Calculated properties

Y2Ni3PtIn2 (No. 156) by DFT-r2SCAN -> density of states at the Fermi energy including spin-orbit interaction 0.67 per eV per atom
Dy2ErIn3Te6 (No. 12) by r²SCAN+rVV10 -> density of states at the Fermi energy including spin-orbit interaction 0.017 per eV per atom